Simulation summary

When an O atom (neighbours In at 2.03 Å (which has 5 O), In at 2.09 Å (6 O), In at 2.16 Å (4 O); 3.35 Å from the defect) at an O vacancy (charge 0; the missing O was bonded to 3 In and 1 Ga; nearest metals In at 1.7 Å, Ga at 1.8 Å, In at 2.4 Å, In at 2.6 Å and Zn at 3.3 Å) in low-density amorphous InGaZnO4 (5.53 g/cm³) is calculated with HSE06 on r²SCAN geometries (remark: such values missed their lab check; a learned potential made the glass; the sign means little, as η is near 1), the ¹⁷O C_Q is -5.28 MHz and the EFG asymmetry parameter η is 1.